{"compound": "Hf2ZrSnTi4O16", "space_group": "C2", "method": "r²SCAN", "remark": "doubtful: the cell and its end members may not have kept one structure", "excess enthalpy over a mechanical mixture of I-4 HfZrTi2O8 and I-4 HfSnTi2O8 [meV/atom]": -0.200}